Calculated properties

r²SCAN gives rhombohedral PuAm6O12 (plutonium americium oxide) in R-3 a saturation magnetic polarisation Js of 1.55 T and a spin polarization P at the Fermi energy of 100 %.